Calculated properties

## cubic Sr$_4$Se$_3$S [Pm$\bar{3}$m], neutral S vacancy (V$_{S}$), 32-atom cell
PBEsol results
computed widest gap in the density of states around E$_F$: 1.920 eV
computed energy of the lowest unoccupied state relative to the highest occupied state: 0.051 eV

## trigonal CdHgZn$_2$S$_4$ [P3m1], (11$\bar{2}$0) surface, 5.9 Å film
PBEsol results
electron affinity: 4.02 eV

## hexagonal Hf$_2$ZrW$_3$N$_6$ [P$\bar{6}$], neutral W antisite on the Hf site (W$_{Hf}$) (site 2 of 2), 36-atom cell
PBEsol results
mean outward relaxation of the nearest neighbours around the defect: -0.046 Å
maximum host-atom displacement Δr$_{max}$: 0.071 Å

## tetragonal ScTaMnCo [P4mm], (110) surface, 8.6 Å film
PBE results
remark: doubtful: it includes the strain energy of another functional's geometry
surface energy σ: 2.17 J m-2

## trigonal AuAg$_2$ [P$\bar{3}$m1], (10$\bar{1}$1) surface, 12.0 Å film
EAM (force field) results
surface energy σ: 0.91 J m-2

## monoclinic Hf$_2$Zr$_2$TaNbN$_6$ [C2]
SevenNet-0 (machine-learned potential) results
ω$_{max}$(Γ) of the simulation cell: 540.3 cm⁻¹
ΔE$_{mix}$ vs. Imm2 HfZrNbN$_3$ and Imm2 HfZrTaN$_3$: -2.519 meV per atom

## tetragonal La$_2$Zn [I4/mcm]
r2SCAN results
DOS near E$_F$ (about ±0.4 eV): 1.106 states/eV per atom
ω$_{max}$(Γ) of the simulation cell: 205.7 cm⁻¹

## orthorhombic Fe$_7$Ni [Cmmm], neutral Fe antisite on the Ni site (Fe$_{Ni}$), 32-atom cell
PBEsol results
mean outward relaxation of the nearest neighbours around the defect: -0.016 Å
maximum host-atom displacement Δr$_{max}$: 0.023 Å

## Zr2TiN3 [Immm]
PBE results
mass density: 6.628 g/cm³
mean nearest-neighbor separation: 2.219 Å
a-axis lattice constant: 3.178 Å
b-axis length: 4.509 Å
cell length c: 9.524 Å
average distance between Zr and its 6 nearest neighbours: 2.264 Å

## InBr [Cmcm], (010) surface, 12.1 Å film
PBE results
surface energy σ: 0.05 J m-2

## low cristobalite (silicon dioxide), (001) surface, 8.8 Å film
LDA results
electron affinity: 4.74 eV
experiment: SiO2 (amorphous): electron affinity 0.9 eV (298 K)

## Al4SiO8 [C2/m]
PBE results
hole effective mass m$_h$* harmonically averaged over directions: 4.445 mₑ

## orthorhombic Li$_2$RuSb$_2$ [Cmcm]
PET-OMAD-S (machine-learned potential) results
arithmetic mean of the Voigt and Reuss shear moduli: 11.94 GPa
polycrystalline Young's modulus (Hill): 32.86 GPa

## orthorhombic TiCoNi$_2$Al$_2$ [Amm2], (010) surface, 6.1 Å film
r2SCAN results
mean nearest-neighbor separation: 2.368 Å
minimum nearest-neighbour distance: 2.291 Å

## CuInPI [R3m], (11-20) surface, 6.2 Å film
PBEsol results
computed E$_g$: 0.73 eV

## monoclinic NaSb [P2$_1$/c], (001) surface, 16.7 Å film
PBEsol results
remark: doubtful: it includes the strain energy of another functional's geometry
surface energy σ: 0.27 J m-2

## monoclinic NbSnS$_4$ [C2/m], atomically thin sheet, 1 layer
PBE results
DOS near E$_F$ (about ±0.2 eV): 0.438 states/eV per atom

## tetragonal YMnSi [P4/nmm], (100) surface, 9.7 Å film
r2SCAN results
net magnetization: 0.90 Bohr magnetons per atom

## A-gadolinia, (0001) surface, 11.5 Å film
LDA results
mean nearest-neighbor separation: 2.281 Å
z$_{max}$ − z$_{min}$ of the slab's atomic positions: 9.852 Å
minimum nearest-neighbour distance: 2.213 Å

## monoclinic ZrSnS$_4$ [P2/m], atomically thin sheet, 1 layer
rSCAN results
computed E$_g$^dir: 1.269 eV

## MoPt2-type VNi$_2$, (001) surface, 7.5 Å film
r2SCAN results
WF: 4.95 eV

## orthorhombic HfTiSi$_4$ [Amm2], neutral Si vacancy (V$_{Si}$) (site 3 of 4), 30-atom cell
revPBE results
DOS near E$_F$ (about ±0.4 eV): 0.299 states/eV per atom

## L10 CuNi [P4/mmm]
r2SCAN results
remark: doubtful
DOS near E$_F$ (about ±0.2 eV): 1.030 states/eV per atom

## rhombohedral PdGa$_2$Al$_2$Ge [R3m], (11$\bar{2}$0) surface, 6.4 Å film
PBEsol results
mean nearest-neighbor separation: 2.536 Å
z$_{max}$ − z$_{min}$ of the slab's atomic positions: 4.848 Å
minimum nearest-neighbour distance: 2.485 Å